DFT results

We ran r²SCAN ΔSCF on r²SCAN+rVV10 geometries on an O atom (in a molecule with no bond to the surface; bonded to C; accepting 2 H bonds from O) of intact adsorbed tBuCOOH on α-cristobalite SiO2(101) with 4.9 Q³ silanols/nm² (adsorbate coverage of 0.61 per nm²) (remark: its lab check passed, but had no case like this) and found that its core-level O 1s binding energy (from the vacuum level of the adsorbate-free surface, calibrated to one measured line) is 538.01 eV, its core-level O 1s binding-energy shift (relative to the substrate's own line) is 0.04 eV, its initial-state part of the O 1s shift (relative to the substrate's own line) is 0.12 eV and its final-state (screening) part of the O 1s shift (relative to the substrate's own line) is -0.08 eV. We ran r²SCAN+rVV10 on the band of the rock of CH3 bonded to Si (mixed with the antisymmetric Si-C stretch of CH3 bonded to Si; the lower in wavenumber of 2 such; one mode per cell) at the reacting site after the step O-H* + SiMe2(NMe2)2 → O-SiMe2(NMe2)* + HNMe2 on hydroxylated α-Al2O3(0001) slab bearing 15.3 bridging OH per square nanometer of surface (cell area 1.4 nm²) (remark: such values missed their lab check in r2SCAN+rVV10; the product may have lower forms) and found that its harmonic wavenumber is 666 cm-1 and its harmonic wavenumber with D in place of H is 534 cm-1. We ran DFT (r2SCAN) on an O atom (neighbours Ga at 1.86 Å (which has 4 O), Zn at 2.07 Å (4 O), Ga at 2.18 Å (5 O), In at 2.27 Å (5 O); 2.53 Å from the defect) at an O vacancy (charge +1; the missing O was bonded to 1 In, 1 Ga and 1 Zn; nearest metals Ga at 1.8 Å, In at 2.1 Å, Zn at 2.7 Å, Zn at 3.0 Å and Ga at 3.4 Å) in glassy InGaZnO4 (remark: a learned potential made the glass; this form is never the stable one in HSE06) and found that its net s spin on the atom (in its PAW sphere) is 0.011 electrons and its net p spin on the atom (in its PAW sphere) is 0.068 electrons. When the reaction SiHCl3(g) + H* → SiHCl2* + HCl(g) (exchange with a surface group; the two bonds swap partners) at a surface Si atom on H/Si(001)-(2×1) (2.36 nm² surface cell) is calculated with r²SCAN+rVV10 (remark: not checked against measurements), the activation barrier (from the adsorbed state) is 1.94 eV, the transition-state energy (relative to the separated reactants) is 1.64 eV, the reverse barrier (from the adsorbed products) is 1.20 eV and the overall barrier (largest rise from any state to a later one, desorption included) is 1.94 eV. We ran r²SCAN-D4//ωB97X-D3(BJ) on gaseous VCl3(NHMe)⁻ (triplet, anion of: trichloro(methylamido)vanadium) (remark: the singlet is spin-contaminated, so the true gap is probably about twice this) and found that its electronic energy of the singlet relative to the triplet is 0.61 eV. When the reaction Mo(NtBu)2(NMe2)2 → Mo(NtBu)2(NMe2)* + NMe2* (Mo(NtBu)2(NMe2)2 = bis(tert-butylimido)bis(dimethylamido)molybdenum) at a full inhibitor layer of aniline (bound by aniline → C6H6N* + ½ H2; 2.0 per nm²) on bare (110) face of tungsten (1.48 nm² supercell) is calculated with rev-vdW-DF2//r²SCAN+rVV10 (remark: not checked against measurements), the reaction energy (from the separated reactants to the adsorbed products) is 0.05 eV. When an O atom (neighbours In at 2.09 Å (which has 5 O), In at 2.12 Å (5 O), In at 2.14 Å (6 O); 2.78 Å from the defect) at an O vacancy holding two H (charge +1; as H2; the missing O was bonded to 3 Ga; nearest metals Ga at 1.8 Å, Ga at 2.2 Å, Ga at 2.3 Å, Ga at 3.3 Å and In at 3.4 Å) in a-InGaO (In:Ga = 1:1) is calculated with HSE06 on r²SCAN geometries (remark: not checked against measurements; a learned potential made the glass; it may ionize in a larger cell; this form is never the stable one in HSE06), the isotropic ¹⁷O hyperfine coupling is -59.9 MHz, the principal ¹⁷O hyperfine value (smallest in size) is -53.9 MHz, the principal ¹⁷O hyperfine value (middle in size) is -54.1 MHz and the principal ¹⁷O hyperfine value (largest in size) is -71.8 MHz. We ran r²SCAN-D4//ωB97X-D3(BJ) on the gas-phase addition MoO2(acac)2 + H2 → MoH(O)(acac)2(OH) (acac: acetylacetonate) (remark: not checked against measurements) and found that its reaction enthalpy at 298 K is 87.2 kJ/mol. We ran rev-vdW-DF2 on the reaction Ni(dmap)2* → Ni(dmap)* + dmap* on Ni/Si-terminated NiSi(111) (dmap: 1-dimethylamino-2-propoxide) (remark: this method missed its lab check; the surface itself rearranges; DFT didn't follow the whole path) and found that its activation barrier from the adsorbed reactant is 0.22 eV and its energy of the transition state relative to the gas-phase reactant is -2.34 eV. We ran ωB97M-V/SMD//B3LYP-D4 on the first transition state in the aqueous cleavage of the Si-O bond of Si(OSiH3)(OH)2-OSiH3 (a cluster model of SiO2) by HCl (3 further explicit waters, etchant at 1 mol/L, its parts already together, associative path; at this point: Si-Cl forms and 2 H transfers) and found that its Si-O Wiberg bond order (bond to the leaving group) is 0.44, its intrinsic atomic orbital charge on the central Si is 1.78 e, its intrinsic atomic orbital charge on the leaving O is -0.88 e and its Si-Cl Wiberg bond order (forming bond) is 0.55. We ran DFT (LDA) on wurtzite-type AlN containing Zr at 6.25% of cation sites and charge-balancing cation vacancies at 2.08% of cation sites ((0001) thin film under -2% biaxial strain, one quasirandom Al44Zr3N48 supercell) (remark: not checked against measurements) and found that its lattice constant a is 3.071 Å and its lattice constant c is 4.993 Å. When *CH3Cl → *CH3 + *Cl over Ru(0001) is calculated with rev-vdW-DF2 (remark: this method missed its lab check), the activation barrier from the adsorbed reactant is 0.61 eV and the energy of the transition state relative to the gas-phase reactant is -0.05 eV.